Simulation summary

Q: What does transition-state theory on PBEsol with r²SCAN+rVV10's prefactor give for a stepped Pt(100) surface with a single Ni adatom at a close-packed step (remark: the same calculation in r2SCAN+rVV10 missed its lab check on barriers)?
A: The edge-diffusion jump rate per path along the base of the step at 25 °C is 0.82 s⁻¹, the edge-diffusion jump rate per path along the base of the step at 100 °C is 310 s⁻¹, the edge-diffusion jump rate per path along the base of the step at 250 °C is 260000 s⁻¹ and the edge-diffusion jump rate per path along the base of the step at 400 °C is 1.1e+07 s⁻¹.